Simulation summary

r²SCAN predicts that NiSn₂Y [No. 63] has an interband ε2 at 0.5 eV of 33, an interband ε2 at 0.75 eV of 23, an interband ε2 at 1 eV of 18, an interband ε2 at 1.25 eV of 22, an interband ε2 at 1.5 eV of 21 and an interband ε2 at 2 eV of 20.
r²SCAN predicts that Al₃Ca [No. 166] has a small-sphere absorption in water over the 400–700 nm range of 12 μm²/μm³ and a small-sphere absorption in water over the 700–1350 nm range of 3.4 μm²/μm³.
r²SCAN predicts that Pd₂Zn₃Zr [No. 191] has a small-sphere absorption in water over the 400–700 nm range of 18 μm²/μm³ and a small-sphere absorption in water over the 700–1350 nm range of 5.5 μm²/μm³.
r²SCAN+rVV10 shifted to the HSE06 gap predicts that C6H6BNO4 [P21/c] has a refractive index for 589 nm light polarised at an angle of 30° to the a-axis of 1.64, a real part of the refractive index for E ∥ b at 589 nm of 1.87 and a refractive index at 42° from [001] at a wavelength of 589 nm of 2.06.
r²SCAN gives CuGeZr₄ [No. 124] a small-sphere absorption in water over the 400–700 nm range of 17 μm²/μm³ and a small-sphere absorption in water over the 700–1350 nm range of 5.3 μm²/μm³.
r²SCAN + SOC predicts that LiAc4AgO8 [Cmmm] has a spin splitting of the valence band of 0.00 meV, a spin-splitting parameter α of the valence band of 0.00 eV Å, a conduction-band spin splitting of 0.00 meV and a conduction-band spin-splitting coefficient α of 0.00 eV Å.
r²SCAN gives Na2InO2F [Pmmn] an In 5s orbital occupancy per atom of 0.6, a normalized first moment of the occupied In 5s projected density of states about the VBM of -4.40 eV, an In 5p orbital occupancy per atom of 0.8, a normalized first moment of the occupied In 5p projected density of states about the VBM of -2.63 eV, an O 2p orbital occupancy per atom of 5.1 and a normalized first moment of the occupied O 2p projected density of states about the VBM of -1.56 eV.
r²SCAN gives NbRh [P2/m] a small-sphere absorption in water over the 400–700 nm range of 11 μm²/μm³ and a small-sphere absorption in water over the 700–1350 nm range of 3.9 μm²/μm³.
r²SCAN+rVV10 predicts that InIrSe3 [C2/m] has a hull distance of 58 meV per atom, a cohesive energy (E_coh) of 4.14 eV/atom, a D_calc of 7.58 g cm⁻³ and a SOC-corrected formation energy of -0.465 eV/atom.
r²SCAN gives Sc6Zn3Ga [P21/m] an average Sc Bader charge of 1.29 e, an average Zn Bader charge of -1.82 e and an average Ga Bader charge of -2.29 e.
r²SCAN predicts that La5Sn3Br [P63/mcm] has a magnetic moment at the Sn site of -0.07 Bohr magnetons.
r²SCAN gives CdK₂O₂ [No. 60] an EFG Vzz (O) of -5.07 ×10²¹ V/m², an electric field gradient asymmetry η at the oxygen nucleus of 0.76, a magnitude of CQ(O) of 3.14 MHz and a highest NQR transition frequency for O of 0.864 MHz.
r²SCAN + SOC predicts that Pt₃V [No. 59] has a magnetocrystalline anisotropy K of 3.37 MJ/m³ and an E_MAE of 1.2 meV per magnetic atom.
r²SCAN predicts that the 119Sn Mössbauer spectrum of AlLa₄Sn₃ [No. 25] has a mean isomer shift δ with respect to CaSnO₃ or SnO₂ of 1.92 mm/s.
r²SCAN gives BaO₈P₂Th [No. 15] an effective mass of electrons along the crystallographic c axis of 18 m_0.
r²SCAN predicts that silicon dicarbodiimide [No. 224] has an average atomic basin volume of silicon from Bader analysis of 2.9 Å³, an average atomic basin volume of carbon from Bader analysis of 6.3 Å³ and an average atomic basin volume of nitrogen from Bader analysis of 20.8 Å³.